Simulation summary

hybrid DFT (HSE06) gives an O vacancy near the interface of SiO2 on the polar faces of 4H-SiC (model 3) (0.6 Å into the amorphous SiO2 from interface 2, the C face, (000-1), of 4H-SiC against SiO2, at a site bonded to 1 C + 1 Si) (remark: one site in one model; one charge is only metastable; not converged with the cell's size; this method missed its lab check) a defect level (+2/0) above E$_V$ of a-SiO$_2$ of 1.63 eV, an E$_C$ − E$_t$ (+2/0, a-SiO$_2$) of 5.84 eV, a (+1/0) charge transition level above the VBM of 4H-SiC of -1.67 eV, an ε(+1/0) relative to the conduction band minimum of 4H-SiC, measured downward of 4.80 eV, a defect level (+1/0) above E$_V$ of a-SiO$_2$ of 0.95 eV and an E$_C$ − E$_t$ (+1/0, a-SiO$_2$) of 6.52 eV.